formula & theory & remark & result \\
\hline
α-Al (111) on a TiSi2 (111) (Fddd) substrate, coincidence cell 3 & r2SCAN+rVV10 & - & separation work 1.73 J m-2; shortest nearest-neighbor distance across the interface 2.43 Å; contact potential difference V_CPD -0.460 eV \\
tetragonal GeO2 (100) on an orthorhombic BiF3 (100) substrate & r2SCAN+rVV10 & - & separation work 0.753 J m-2; shortest nearest-neighbor distance across the interface 1.83 Å; interfacial dipole shift 0.755 eV \\
cubic BaNbO3 (100) on an orthorhombic perovskite SrRuO3 (010) substrate & r2SCAN+rVV10 & - & separation work 3.49 J m-2; shortest nearest-neighbor distance across the interface 2.19 Å; contact potential difference V_CPD -2.31 eV \\
cubic SrMg (100) on a tetragonal Ba3In2O6 (001) substrate & r2SCAN+rVV10 & this method failed a lab check: work of separation & separation work 1.64 J m-2 \\